Within r²SCAN+rVV10, single Ni atom on defective monolayer h-BN (free-standing, 4-atom vacancy: one B and its three first neighbours) (remark: this method missed its lab check) is found to have an Eb at the lowest-energy site, relative to the free atom (positive = bound) of 3.90 eV, a relative energy of the deepest site (zero: Ni atom in its bulk) of 0.95 eV and a ΔE_min (ref. adatom on pristine sheet) of -3.24 eV. V_In with 2 added H near the a-Al2O3/a-In3GaZn2O8 interface (2.3 Å into the amorphous In3GaZn2O8 from interface 1) was studied in HISS (remark: one site in one model; the defect moves or rebonds away from this site; not checked against measurements), where its −ΔE for the capture of 2 free H atoms, with q = +1 before and after capture equals 9.69 eV and its binding energy of 2 H relative to free atoms (positive = bound), with the Fermi level at midgap of amorphous In3GaZn2O8 equals 9.69 eV. Within HSE06 (relaxed in HSE06), an interstitial O2 molecule in amorphous InGaZnO4 (cooled at 3 K/ps) (at a site beside a void where it rests at charge 0 as a triplet O2 molecule, with O bonded to no metal, and O bonded to no metal, Fermi level at the conduction band minimum, against O2 gas) (remark: a learned potential made the glass; not checked against measurements, and a related check on crystals missed; without dispersion; one site in one model) is found to have a formation energy of the defect in the 0 charge state of 0.78 eV, a formation energy of the defect in the -1 charge state of 0.32 eV and a formation energy of the defect in the -2 charge state of 0.16 eV. Within B2GP-PLYP-D3(BJ)//ωB97X-D3(BJ), H⁺ fragment ion production via e⁻ + TiHF2 → TiF2 + H⁺ + 2e⁻ in the gas phase (remark: not checked against measurements) is found to have a thermodynamic threshold energy at 0 K of 16.26 eV. Within optB86b-vdW on r²SCAN geometries, W diffusing by the vacancy mechanism in orthorhombic TiSi2 (titanium disilicide) (Fddd, orthorhombic) (on Ti's site, paired with a vacancy of Ti, axes a < b < c, rich limits set by the pure elements or spontaneous vacancies, ignoring other compounds) (remark: the same calculation in r2SCAN missed its lab check; diffusion in real samples may be far faster) is found to have an activation energy for diffusion including vacancy formation in the titanium-rich limit of 9.13 eV and an activation energy for diffusion including vacancy formation in the silicon-rich limit of 7.48 eV. The reaction SiH3(g) + H* → SiH4(g) (abstraction by a radical) at a surface Si atom at a step's edge on Si(001)-(2×1)-H surface with SB steps (unrebonded) (4.73 nm² cell) was studied in HSE06-D3(BJ)//r²SCAN+rVV10 with a CCSD(T) cluster correction (remark: not checked against measurements; the surface has already gained unpaired spins), where its reactant adsorption energy (negative if bound) equals -0.29 eV. Within HSE06 on r²SCAN geometries, antimony-doped R3m InGaZnO4 with a dopant concentration of 1.4×10²¹ cm⁻³ (11.1% of the gallium sites) (crystal with Ga and Zn in separate layers, periodic array of neutral dopants, at the undoped r2SCAN lattice, no spin-orbit coupling) (remark: not checked against measurements) is found to have a theoretical mean energy of the in-gap impurity band above the valence band maximum of 2.23 eV, a theoretical minimum energy E_min of the impurity-derived gap states (vs. VBM) of 1.78 eV, a theoretical E_top − E_VBM for the impurity band in the gap of 2.33 eV, an in-gap impurity band (IB) occupancy of 100 %, a degree of localisation on Sb of the impurity band in the gap of 32 % and a degree of localisation of the in-gap impurity band on the atoms neighbouring Sb of 48 %. Within r2SCAN meta-GGA, an In atom (bonded to 5 O; 3.65 Å from the defect) at interstitial H (charge -1; as a hydroxyl; nearest metals Zn at 2.3 Å, Zn at 2.5 Å, In at 2.6 Å, In at 2.6 Å and In at 2.9 Å) in amorphous In-Ga-Zn oxide (In:Ga:Zn = 3:1:2) (remark: such values missed their lab check, which had only other elements; a learned potential made the glass; it may ionize in a larger cell; metals trap two of the electrons, and in HSE06 such forms are almost never as stable as charge +1) is found to have a C_Q (e²qQ/h) of ¹¹⁵In of 159 MHz and a quadrupolar asymmetry of 0.59. the C interstitial at the asymmetric Σ75 (3 -4 0)/(2 -11 10) GB (θ = 52.2°) in CsCl-structured NiAl (site ranked 1 of 108 from the most stable by a learned potential, 0.81 solute atoms per nm²) was studied in LAK + Landauer transport (remark: the same calculation in r2SCAN missed its lab check on pure metals' clean boundaries; may depend on the cell's size; may not be converged), where its added area-specific resistance vs. the undoped boundary equals 0.053 fΩ m², its ASR (area-specific resistance) equals 0.830 fΩ m², its average probability that an electron coming from the (3 -4 0) grain is reflected equals 45.8 %, its average probability that an electron coming from the (2 -11 10) grain is reflected equals 46.4 % and its areal Landauer conductance equals 0.5551 ×10¹⁵ S/m². Within r2SCAN meta-GGA, B trapped at a vacancy of Al in TiAl3 (I4/mmm) (the lowest of the inequivalent Al sites, B next to 4 Ti and 8 Al, including the vacancy's formation, B taken from B2H6 with release of H2, removed Al referred to the pure element) (remark: not checked against measurements) is found to have a solution energy E_sol excluding zero-point energy of 1.85 eV and a zero-point-corrected energy of solution ΔE_sol of 1.46 eV. Interstitial Si in 4H-SiC (P63mc) (net spin 0 μB at charge +4 and 1 μB at charge +3, in a metastable form at charge +4) was studied in HISS (remark: one charge is never the lowest (negative U); an unsure charge correction; such barriers missed their lab check, and real ones can be far lower), where its classical barrier to hole trapping by the defect in charge state +3, from configuration-coordinate curves equals 0.01 eV and its hole capture barrier from Marcus theory (initial charge state +3) equals 0.01 eV. Within r²SCAN+rVV10//rev-vdW-DF2, the elementary step RuH2(PF3)4* → RuH(PF3)4* + H* on the Ru/Si-terminated (110) surface of RuSi in the CsCl structure type (remark: the same calculation in rev-vdW-DF2 missed its lab check) is found to have an ETS − EIS, with the adsorbed reactant as initial state of 0.26 eV and an apparent activation energy relative to the gas-phase reactant of -0.89 eV. an isolated Rh⁰–Pb⁰ atom pair (lowest electronic state found, head-on collision, by centre-of-mass energy) was studied in scalar-relativistic PBE0 (remark: not checked against measurements), where its minimum internuclear distance at a collision energy of 1000 eV equals 0.754 Å and its minimum internuclear distance at a collision energy of 3000 eV equals 0.554 Å. Within rev-vdW-DF2, the reaction Ru(cymene)(tmm)* → Ru(cyclo[C(C(CH3)2)CHCHC(CH3)CHCH])(tmm)* + H* on Ru(0001) (cymene: p-cymene, tmm: trimethylenemethane) (remark: this method puts whole depositions too far uphill) is found to have a ΔrE for separately adsorbed species of -3.10 eV. Within transition-state theory on ωB97M-V//r²SCAN+rVV10, the reaction N-H* + Si2Cl6 → N-SiCl3* + SiHCl3 (first ligand exchange; SiCl3 = trichlorosilyl) on β-Si3N4(0001), surface coverage 6.0 NH2 nm⁻² and 6.0 NH nm⁻² (1.50 nm² cell) (remark: r2SCAN+rVV10 missed its lab check on barriers; a higher saddle may lie on the way; other bonds change too) is found to have a log k (base 10, s⁻¹) referenced to the adsorbed state, T = 100 °C of -1.8, a log k (base 10, s⁻¹) referenced to the adsorbed state, T = 200 °C of 1.5, a log k (base 10, s⁻¹) referenced to the adsorbed state, T = 300 °C of 3.6 and a log k (base 10, s⁻¹) referenced to the adsorbed state, T = 400 °C of 5.1. Within HSE06 hybrid DFT, an O vacancy occupied by a single H atom in amorphous In-Ga-Zn-O (In:Ga:Zn = 1:1:2) (mean over 4 sites with 2 Ga + 1 Zn around the site) (remark: a learned potential made the glass; not checked against measurements; the RPA puts such levels lower in energy; some of its traps are shallow in r2SCAN, and may ionise in a larger cell) is found to have a (+1/-1) level's depth below the conduction band minimum of -0.54 eV. the ligand redistribution Nb(CH3)3Cl2(g) + SiH2Cl2(g) → Nb(CH3)2Cl3(g) + SiH2ClCH3(g) was studied in transition-state theory with Eckart tunneling on ωB97M-V//ωB97X-D3(BJ) (remark: not checked against measurements), where its log10 per-collision reaction probability (HPL, 100 °C) equals -26.5, its log10 per-collision reaction probability (HPL, 200 °C) equals -22.2, its log10 per-collision reaction probability (HPL, 300 °C) equals -19.3 and its log10 per-collision reaction probability (HPL, 400 °C) equals -17.3. O diffusion along the Σ5(310)[001] symmetric tilt GB in bcc Mo was studied in r2SCAN meta-GGA (remark: this method missed its lab check), where its interstitial O migration energy along [001] equals 0.87 eV and its interstitial O migration energy along [1-30] equals 0.97 eV. MoCl5 adsorbed on a full inhibitor layer of aniline (bound by aniline → C6H6N* + ½ H2; 3.4 per nm²), less one molecule per cell, on bare WC(0001), ending in W (0.88 nm² cell, gas at 10 Pa) was studied in transition-state theory on rev-vdW-DF2//r²SCAN+rVV10 (remark: not checked against measurements; with estimated vibrations), where its log10 of the equilibrium fractional coverage of the molecular (non-dissociated) precursor state at 400 °C, ignoring its reactions equals 0.0. Within rev-vdW-DF2, HCOOH_ads on copper (111) (remark: this method missed its lab check) is found to have a chemisorption or physisorption energy (negative if bound) of -0.42 eV and a ΔEf (vs. H2O(g), CH4(g), H2(g)) of 1.54 eV. Within PBEsol on rescaled r²SCAN geometries, a freestanding 0.4-nm-thick (001)-oriented thin film of tetragonal Mo2N (dimolybdenum nitride) (I4_1/amd, tetragonal) (6 atomic layers) (remark: this method missed its lab check on elements' work functions) is found to have a workfunction ϕ of 3.68 eV. Within ωB97M-V//ωB97X-D3(BJ), [CF3CH2OCF2CHF2]⁻ (loose complex) → H⁻ + CHF2CF2OCHCF3 in the gas phase (parent molecule: 1,1,2,2-tetrafluoroethyl 2,2,2-trifluoroethyl ether) (remark: not checked against measurements) is found to have a ΔE of dissociation at 0 K of 4.28 eV. Within B3LYP-D4/C-PCM, TS2 for Si–N bond cleavage in Si(OH)3–N(SiH3)2 (silicon nitride cluster model) by NH2O⁻ in water (3 further explicit waters, etchant at 1 mol/L, associative path; at this point: Si-N breaks) is found to have a length of the Si–N bond to the leaving group of 2.387 Å and an absolute value of the imaginary frequency of 180 cm^-1. Within LAK on r²SCAN geometries, an O atom (bonded to 1 Ga and 2 Zn; 2.90 Å from the defect) at an O vacancy (charge 0; the missing O was bonded to 1 Ga and 2 Zn; nearest metals Ga at 1.6 Å, Zn at 1.6 Å, Zn at 1.7 Å, Zn at 3.2 Å and Ga at 3.3 Å) in amorphous Ga-Zn oxide (Ga:Zn = 1:5) (remark: such values missed their lab check; a learned potential made the glass) is found to have a ¹⁷O NMR quadrupolar coupling parameter C_Q of 4.12 MHz.